Si-terminated NbSi$_{2}$(10$\bar{1}$2) with one Si atom in the surface plane replaced by Sc; RPBE on rescaled rev-vdW-DF2 geometries (remark: the same calculation in rev-vdW-DF2 missed its lab check on pure metals); Sc_Si defect formation energy with chemical potentials from solid Sc and solid Si: 0.56 eV; solute segregation energy (zero at the corresponding site 4.1 Å deep, negative where this site is more stable): -0.80 eV
Zr_Al defect 2.1 Å beneath the Al/Ni-terminated (110) surface of NiAl; RPBE on rescaled rev-vdW-DF2 geometries (remark: the same calculation in rev-vdW-DF2 missed its lab check on pure metals); Zr_Al defect formation energy with chemical potentials from solid Zr and solid Al: 0.72 eV; solute segregation energy (zero at the corresponding site 4.2 Å deep, negative where this site is more stable): -0.27 eV
P substituted at the Ti position in non-crystalline Ti$_{47}$N$_{33}$O$_{20}$, site-averaged; PBEsol on r2SCAN geometries (remark: not checked against measurements; a learned potential made the glass); substitutional defect formation energy (bulk P and bulk Ti reservoirs): 3.61 eV
Al/Co-terminated CoAl(110) with one Co atom 0.2 Å below the surface replaced by Zr; RPBE on rescaled rev-vdW-DF2 geometries (remark: the same calculation in rev-vdW-DF2 missed its lab check on pure metals); formation energy of substitutional Zr on the Co site, referenced to solid Zr and ferromagnetic solid Co: 0.46 eV; solute segregation energy (zero at the corresponding site 4.1 Å deep, negative where this site is more stable): -2.11 eV
single substitutional Sc impurity in the surface plane of Ru(10$\bar{1}$0); r2SCAN+rVV10 on rescaled rev-vdW-DF2 geometries (remark: the same calculation in rev-vdW-DF2 missed its lab check on pure metals); Sc_Ru defect formation energy with chemical potentials from solid Sc and solid Ru: -2.09 eV; solute segregation energy (zero at the corresponding site 4.6 Å deep, negative where this site is more stable): -1.77 eV
V substituted at the Ru position in non-crystalline Ru$_{46}$W$_{28}$N$_{26}$, site-averaged; PBEsol on r2SCAN geometries (remark: not checked against measurements; a learned potential made the glass; only 2 sites gave a value); substitutional defect formation energy (bulk V and bulk Ru reservoirs): -1.33 eV
Ta_Si in the outermost plane of the mixed Si/Ti-terminated C54-TiSi$_{2}$(131) surface, crystal axes a, b, c in order of increasing length; RPBE on rescaled rev-vdW-DF2 geometries (remark: the same calculation in rev-vdW-DF2 missed its lab check on pure metals); Ta_Si defect formation energy with chemical potentials from solid Ta and solid Si: 1.70 eV; solute segregation energy (zero at the corresponding site 4.6 Å deep, negative where this site is more stable): 0.18 eV
Nb in place of one Mo atom in the top plane of the Mo(100) surface; BEEF-vdW on rescaled rev-vdW-DF2 geometries (remark: the same calculation in rev-vdW-DF2 missed its lab check on pure metals; a whole plane shifted sideways, so it may depend on the slab's size); Nb_Mo defect formation energy with chemical potentials from solid Nb and solid Mo: -0.46 eV; solute segregation energy (zero at the corresponding site 4.6 Å deep, negative where this site is more stable): -0.25 eV
Si-terminated ZrSi$_{2}$(021) with one Si atom in the surface plane replaced by Sc, cell axes ordered c < a < b; rev-vdW-DF2 (remark: this method missed its lab check on pure metals); Sc_Si defect formation energy with chemical potentials from solid Sc and solid Si: 0.61 eV; solute segregation energy (zero at the corresponding site 5.6 Å deep, negative where this site is more stable): -0.60 eV
V substituted at the W position in non-crystalline Ta$_{40}$W$_{35}$Si$_{25}$, site-averaged; RPBE on r2SCAN geometries (remark: not checked against measurements; a learned potential made the glass; only 2 sites gave a value); substitutional defect formation energy (bulk V and bulk W reservoirs): -0.47 eV
Ru in place of one Mo atom 4.6 Å below the Mo/Si-terminated tetragonal MoSi2(110) surface; r2SCAN+rVV10 on rescaled rev-vdW-DF2 geometries (remark: the same calculation in rev-vdW-DF2 missed its lab check on pure metals); Ru_Mo defect formation energy with chemical potentials from solid Ru and solid Mo: 0.41 eV
Mg substituted at the Nb position in non-crystalline NbN, site-averaged; RPBE on r2SCAN geometries (remark: not checked against measurements; a learned potential made the glass); substitutional defect formation energy (bulk Mg and bulk Nb reservoirs): 0.53 eV
Bi substituted at the Ni position in non-crystalline Ni$_{50}$Zr$_{50}$, site-averaged; DFT (r2SCAN) (remark: not checked against measurements; a learned potential made the glass; only 2 sites gave a value); substitutional defect formation energy (bulk Bi and bulk Ni reservoirs): 0.96 eV
Ni_Si defect 5.0 Å beneath the Si/Ti-terminated (210) surface of TiSi, lattice parameters b < c < a; rev-vdW-DF2 (remark: this method missed its lab check on pure metals); substitutional incorporation energy of Ni from its ferromagnetic elemental solid, with the displaced Si placed in solid Si: 0.86 eV
Al-terminated Al$_{3}$Ti(110) with one Al atom in the surface plane replaced by Pd; BEEF-vdW on rescaled rev-vdW-DF2 geometries (remark: the same calculation in rev-vdW-DF2 missed its lab check on pure metals); Pd_Al defect formation energy with chemical potentials from solid Pd and solid Al: -0.38 eV; solute segregation energy (zero at the corresponding site 5.4 Å deep, negative where this site is more stable): -0.30 eV
Nb on Ta's site in amorphous Ta39Al14N47, mean over sites; RPBE on r2SCAN geometries (remark: not checked against measurements; a learned potential made the glass); substitutional defect formation energy (bulk Nb and bulk Ta reservoirs): -0.06 eV
Ge substituted at the Mo position in non-crystalline Mo$_{2}$C, site-averaged; DFT (r2SCAN) (remark: not checked against measurements; a learned potential made the glass); substitutional defect formation energy (bulk Ge and bulk Mo reservoirs): 0.50 eV
Hf substituted at the W position in non-crystalline W$_{39}$Si$_{23}$N$_{38}$, site-averaged; DFT (r2SCAN) (remark: not checked against measurements; a learned potential made the glass); substitutional defect formation energy (bulk Hf and bulk W reservoirs): -1.96 eV
Rh substituting for one Cu atom at a depth of 5.4 Å in Cu(100); BEEF-vdW on rescaled rev-vdW-DF2 geometries (remark: the same calculation in rev-vdW-DF2 missed its lab check on pure metals); Rh_Cu defect formation energy with chemical potentials from solid Rh and solid Cu: -0.08 eV